compound; space group; system; functional; a [Å]; unit-cell edge length c [Å]; average distance from the impurity site to the 6 nearest atoms [Å]; per-atom volume change ΔV/V0 [%]
hexagonal TaWS4; P-6m2, No. 187; Nb_Ta center, 1 out of 4; r²SCAN+D3(BJ); 3.247; 12.28; 2.453; -0.042